DFT results

| Formula | Symmetry | Functional | Formation energy from the elements [eV per atom] |
|---|---|---|---|
| monoclinic Sn$_{2}$Ti$_{6}$ON | C2/m, monoclinic | DFT (r2SCAN) | -1.16 |
| rhombohedral Pd$_{9}$Y$_{2}$La | R$\bar{3}$m, rhombohedral | DFT (r2SCAN) | -0.76 |